Simulation summary

HfSiO4 (I41/amd), interstitial Ti | HSE06 | shortest Ti–O separation, defect charge +4 1.73 Å | shortest Ti–O separation, defect charge +3 1.96 Å | shortest Ti–O separation, defect charge +2 2.03 Å | shortest Ti–O separation, defect charge +1 2.07 Å | shortest Ti–O separation, defect charge -1 1.91 Å | shortest Ti–O separation, defect charge -2 2.01 Å